Computed values

At the r²SCAN level, ScZrFeRh (space group P4mm) shows an ε$_{2}$^inter(3 eV) of 17 and an ε$_{2}$^inter(5 eV) of 15.
At the r²SCAN level, VGe2 (space group I4/mmm) shows an ε$_{2}$^inter(0.5 eV) of 25, an ε$_{2}$^inter(0.75 eV) of 26, an ε$_{2}$^inter(1 eV) of 23, an ε$_{2}$^inter(1.25 eV) of 18, an ε$_{2}$^inter(1.5 eV) of 33 and an ε$_{2}$^inter(2 eV) of 22.
At the r²SCAN level, ZnCu$_{4}$ (space group C2/m) shows an ε$_{2}$^inter(3 eV) of 5.8 and an ε$_{2}$^inter(5 eV) of 6.4.
At the r²SCAN level, Al$_{4}$Pd$_{3}$Ni (space group P4/mmm) shows an ε$_{2}$^inter(3 eV) of 9.8 and an ε$_{2}$^inter(5 eV) of 6.2.
At the r²SCAN level, Ag5Au6Al (space group Cmmm) shows an ε$_{2}$^inter(3 eV) of 6.8 and an ε$_{2}$^inter(5 eV) of 4.4.
At the r²SCAN level, TaNbNiP (space group P21/m) shows an ε$_{2}$^inter(3 eV) of 18 and an ε$_{2}$^inter(5 eV) of 12.
According to r²SCAN, Ti$_{4}$InC$_{2}$Bi (space group P$\bar{6}$m2) has an ε$_{2}$^inter(0.5 eV) of 64, an ε$_{2}$^inter(0.75 eV) of 41, an ε$_{2}$^inter(1 eV) of 33, an ε$_{2}$^inter(1.25 eV) of 24, an ε$_{2}$^inter(1.5 eV) of 24 and an ε$_{2}$^inter(2 eV) of 18.
According to r²SCAN, Hf2AlGe3 (space group Amm2) has an ε$_{2}$^inter(0.5 eV) of 36, an ε$_{2}$^inter(0.75 eV) of 32, an ε$_{2}$^inter(1 eV) of 31, an ε$_{2}$^inter(1.25 eV) of 26, an ε$_{2}$^inter(1.5 eV) of 25 and an ε$_{2}$^inter(2 eV) of 22.
According to r²SCAN, Ag$_{7}$Pd$_{5}$Sr (space group Imm2) has an ε$_{2}$^inter(0.5 eV) of 86, an ε$_{2}$^inter(0.75 eV) of 55, an ε$_{2}$^inter(1 eV) of 32, an ε$_{2}$^inter(1.25 eV) of 20, an ε$_{2}$^inter(1.5 eV) of 15 and an ε$_{2}$^inter(2 eV) of 13.
According to r²SCAN, CaRuO3 (space group Pnma) has an ε$_{2}$^inter(3 eV) of 7.5 and an ε$_{2}$^inter(5 eV) of 3.8.
According to r²SCAN, SnCu$_{2}$Sr$_{2}$ (space group C2/c) has an ε$_{2}$^inter(3 eV) of 7.7 and an ε$_{2}$^inter(5 eV) of 5.5.
At the r²SCAN level, BiSrBaO$_{4}$ (space group I4mm) shows an ε$_{2}$^inter(3 eV) of 1.5 and an ε$_{2}$^inter(5 eV) of 3.6.
At the r²SCAN level, NiCoTiSi (space group F$\bar{4}$3m) shows an ε$_{2}$^inter(0.5 eV) of 41, an ε$_{2}$^inter(0.75 eV) of 45, an ε$_{2}$^inter(1 eV) of 53, an ε$_{2}$^inter(1.25 eV) of 24, an ε$_{2}$^inter(1.5 eV) of 18 and an ε$_{2}$^inter(2 eV) of 11.
At the r²SCAN level, MoSb2S (space group C2/m) shows an ε$_{2}$^inter(0.5 eV) of 12, an ε$_{2}$^inter(0.75 eV) of 21, an ε$_{2}$^inter(1 eV) of 11, an ε$_{2}$^inter(1.25 eV) of 9.3, an ε$_{2}$^inter(1.5 eV) of 10 and an ε$_{2}$^inter(2 eV) of 16.
According to r²SCAN, Chevrel phase Mo$_{6}$LiSe$_{8}$ has an ε$_{2}$^inter(3 eV) of 12 and an ε$_{2}$^inter(5 eV) of 13.
At the r²SCAN level, Zn$_{6}$Ni$_{6}$Sr (space group Immm) shows an ε$_{2}$^inter(0.5 eV) of 84, an ε$_{2}$^inter(0.75 eV) of 55, an ε$_{2}$^inter(1 eV) of 42, an ε$_{2}$^inter(1.25 eV) of 35, an ε$_{2}$^inter(1.5 eV) of 29 and an ε$_{2}$^inter(2 eV) of 16.
According to r²SCAN, In$_{7}$Pd$_{4}$Y$_{3}$ (space group C2/m) has an ε$_{2}$^inter(3 eV) of 9.8 and an ε$_{2}$^inter(5 eV) of 6.5.
According to r²SCAN, Zr2IrZn6 (space group P-3m1) has an ε$_{2}$^inter(0.5 eV) of 62, an ε$_{2}$^inter(0.75 eV) of 75, an ε$_{2}$^inter(1 eV) of 57, an ε$_{2}$^inter(1.25 eV) of 36, an ε$_{2}$^inter(1.5 eV) of 25 and an ε$_{2}$^inter(2 eV) of 19.
According to r²SCAN, AlPd$_{2}$Y$_{6}$ (space group Immm) has an ε$_{2}$^inter(3 eV) of 8.9 and an ε$_{2}$^inter(5 eV) of 6.3.
According to r²SCAN, Ag$_{2}$RhMg (space group P4/mmm) has an ε$_{2}$^inter(3 eV) of 12 and an ε$_{2}$^inter(5 eV) of 4.0.
At the r²SCAN level, Zn$_{2}$RbF$_{6}$ (space group P$\bar{3}$1m) shows an ε$_{2}$^inter(3 eV) of 0.04 and an ε$_{2}$^inter(5 eV) of 0.01.
According to r²SCAN, In$_{3}$BaGe (space group I4mm) has an ε$_{2}$^inter(3 eV) of 13 and an ε$_{2}$^inter(5 eV) of 5.0.
At the r²SCAN level, Ba2Ag3Ga4Sn (space group P-4m2) shows an ε$_{2}$^inter(3 eV) of 11 and an ε$_{2}$^inter(5 eV) of 5.3.
According to r²SCAN, Ga$_{3}$IrCa$_{4}$ (space group Pmm2) has an ε$_{2}$^inter(3 eV) of 9.8 and an ε$_{2}$^inter(5 eV) of 4.4.